{"formula": "Si(100)-(2×1) slab fully Cl-capped at the dimers, one Cl per dimer atom", "case": "etch step Cl2(g) → Cl (near the surface, with no covalent bond to it) + Cl (on a further Si), with none of the surface's bonds parted (the first reaction of Cl2 near the Si-Ge back bond of (*Ge)SiCl3; once the site has reacted with 2 Cl2; Ge in place of two of the site's Si neighbours), 1.18 nm² surface cell", "xc": "HSE06-D3(BJ)//r2SCAN+rVV10", "remark": "not checked against measurements; includes the strain of a crowded layer", "binding energy of the reactant on the surface before reaction (negative if bound) [eV]": -0.22}
{"formula": "α-cristobalite SiO₂(101) surface with a single-silanol density of 4.9 nm⁻²", "case": "reaction O-H* + SiH2I2 → O-SiH2I* + HI (first ligand exchange), 1.63 nm² surface cell", "xc": "rev-vdW-DF2//r2SCAN+rVV10", "remark": "not checked against measurements", "pre-reaction adsorption energy, negative when bound [eV]": -0.44, "reaction energy from separated reactants to separated products [eV]": -0.31, "energy of reaction from isolated reactants to isolated products, at the best site identified [eV]": -0.40, "pre-desorption reaction energy, from separated reactants to adsorbed products [eV]": -0.55, "desorption energy E_des (gaseous product) [eV]": 0.24}
{"formula": "otherwise H-covered Si(110)", "case": "reaction GeCl2(g) → GeCl2* (addition to dangling bonds; the Ge atom bridges the two sites) at two bonded surface atoms (bare Ge and bare Ge), 1.25 nm² cell", "xc": "RPBE//r2SCAN+rVV10", "remark": "not checked against measurements; one of the step's bonds has already formed", "pre-reaction adsorption energy, negative when bound [eV]": -0.18}
{"formula": "NH₂/NH-terminated β-Si₃N₄(0001) (6.0 NH₂/nm², 6.0 NH/nm²)", "case": "etch step (*N)SnF3 + HF(g) → *NH + SnF4(g) (HF breaking the last Sn-N back bond; once the site has reacted with 2 HF; Sn in place of the reacting Si atom; the site also has a dative bond to *NH; the site also has a dative bond to *NH2), 1.50 nm² surface cell", "xc": "r2SCAN+rVV10", "remark": "not checked against measurements", "initial-state adsorption energy Ead (negative for binding) [eV]": -0.76, "reaction energy from separated reactants to separated products [eV]": 1.44, "energy of reaction for the most favourable site examined, with reactants and products at infinite separation [eV]": 1.31, "energy change on forming the adsorbed products from the separated reactants [eV]": -1.36, "desorption energy E_des of the volatile product [eV]": 2.80}
{"formula": "amorphous HfO₂ surface with an OH density of 6.7 nm⁻²", "case": "reaction O-H* + Ta(NMe2)5 → O-Ta(NMe2)4* + HNMe2 (first ligand exchange), 1.19 nm² surface cell", "xc": "rev-vdW-DF2//r2SCAN+rVV10", "remark": "not checked against measurements; a more strongly bound state lies off this path; one patch of a glass that a learned potential made", "pre-reaction adsorption energy, negative when bound [eV]": -1.08}
{"formula": "hydrogen-passivated germanium (111) surface", "case": "reaction GeH2(g) + H* → GeH3* (insertion in a surface bond) at a surface Ge atom, 1.25 nm² surface cell", "xc": "r2SCAN+rVV10", "remark": "not checked against measurements", "pre-reaction adsorption energy, negative when bound [eV]": -0.88, "product energy referenced to the separated reactants [eV]": -2.41}
{"formula": "hydroxylated α-Al2O3(0001), with 15.3 bridging OH per nm²", "case": "reaction (O)2AlEt* + H2O → (O)2Al(OH)* + C2H6 (co-reactant's ligand exchange; following O-H* + AlEt3 → O-AlEt2* + C2H6 and then O-H* + O-AlEt2* → (O)2AlEt* + C2H6; the grafted Al is bonded to one Al, two O and one OH of the surface), 1.37 nm² cell", "xc": "r2SCAN+rVV10", "remark": "not checked against measurements", "pre-reaction adsorption energy, negative when bound [eV]": -0.69, "reaction energy from separated reactants to separated products [eV]": -1.03, "energy of reaction from isolated reactants to isolated products, at the best site identified [eV]": -1.48, "pre-desorption reaction energy, from separated reactants to adsorbed products [eV]": -1.32, "desorption energy E_des (gaseous product) [eV]": 0.28}
{"formula": "clean β2(2×4)-reconstructed GaAs(001)", "case": "reaction Al(CH3)3(g) → Al(CH3)2* + CH3* (dissociative adsorption; Al(CH3)2 goes to the As atom and CH3 to the Ga atom) at a threefold atom at the trench's edge and the dimer atom that it bears (bare Ga and bare As), 2.55 nm² surface cell", "xc": "HSE06-D3(BJ)//r2SCAN+rVV10", "remark": "not checked against measurements", "pre-reaction adsorption energy, negative when bound [eV]": -1.35, "product energy referenced to the separated reactants [eV]": -1.41}